{"compound": "Ga2Ni5Sb", "space_group": "I4/mmm", "method": "GGA-PBEsol", "Voigt–Reuss–Hill shear modulus [GPa]": 65.04, "VRH Young's modulus [GPa]": 174.4, "C11 [GPa]": 261.8, "C12 [GPa]": 122.7, "C13 [GPa]": 160.3, "C33 [GPa]": 230.8}
{"compound": "MgO4Ru", "space_group": "Pnc2", "system": "neutral vacancy on the Mg sublattice (V_Mg), 24-site supercell, all Δμ = 0 relative to the elemental phases", "method": "GGA-PBEsol", "energy of formation [eV]": 6.30}
{"compound": "CoMn2O6", "space_group": "P-31m", "system": "isolated sheet, 1L nanosheet", "method": "HSE06+D3(BJ)", "electron affinity [eV]": 6.72}
{"compound": "Al5Mo", "space_group": "C2/c", "system": "substitutional Sn impurity at the Mo site (Sn_Mo), 1/6 substitution", "method": "HSE06", "remark": "doubtful: it includes the strain energy of another functional's geometry", "substitutional energy [eV]": 4.52}
{"compound": "RuPdAs", "space_group": "F-43m", "system": "neutral Pd vacancy, 48-atom cell", "method": "GGA-PBEsol", "electronic density of states near the Fermi level (within about 0.4 eV) [states/eV per atom]": 0.552}
{"compound": "HfTi5V2N4", "space_group": "Pm", "method": "GGA-PBEsol", "bulk modulus K [GPa]": 221}
{"compound": "BiSbSe6Sn2", "space_group": "R3", "method": "HSE06+D3(BJ)", "calculated band-gap energy [eV]": 0.36}
{"compound": "Hf5Te4", "space_group": "I4/m", "system": "substitutional Ba impurity at the Hf site (Ba_Hf) (12-fold site), 1/15 substitution", "method": "MS1", "electronic density of states near the Fermi level (within about 0.4 eV) [states/eV per atom]": 0.549}
{"compound": "ScInS2", "space_group": "R-3m", "method": "GGA-PBEsol", "minimum optical phonon frequency ω_min at the Γ point (imaginary modes negative) [cm^-1]": 51.47}
{"compound": "BaGa6Pd", "space_group": "P4/mmm", "system": "substitutional In impurity at the Pd site (In_Pd), 1/4 substitution", "method": "r2SCAN-L", "electronic density of states near the Fermi level (within about 0.4 eV) [states/eV per atom]": 0.312}
{"compound": "OY3Zr", "space_group": "Pm-3m", "system": "neutral Y self-interstitial (Y_i), 40 atoms per supercell", "method": "OFR2", "electronic density of states near the Fermi level (within about 0.4 eV) [states/eV per atom]": 1.061}
{"compound": "AlIn2Sb3", "space_group": "Pmmn", "system": "(001) surface, film thickness 10.5 Å", "method": "GGA-PBEsol", "E_vac − EF [eV]": 4.30}
{"compound": "AgGaPdPt", "space_group": "P4mm", "system": "substitutional Sn impurity at the Ga site (Sn_Ga), 1/8 substitution", "method": "HSE06", "electronic density of states near the Fermi level (within about 0.4 eV) [states/eV per atom]": 0.214}
{"compound": "CaGe3V", "space_group": "P63/mmc", "system": "(11-20) surface, film thickness 6.1 Å", "method": "HSE06", "remark": "doubtful: it includes the strain energy of another functional's geometry", "surface formation energy [J/m2]": 1.36}
{"compound": "RuFe2Al3", "space_group": "P4/mmm", "system": "(110) surface, 4.1 Å film", "method": "r²SCAN", "electronic density of states near the Fermi level (within about 0.2 eV) [states/eV per atom]": 0.754, "spin polarisation in the vicinity of the Fermi level [%]": -32.53, "maximum spin magnetic moment on a single atom [μ_B]": 2.629}
{"compound": "Ga4P3Sb", "space_group": "P3m1", "system": "neutral P vacancy (site 1 of 3), 32-atom cell, from the pure elements", "method": "GGA-PBEsol", "remark": "doubtful", "energy of formation [eV]": 1.78}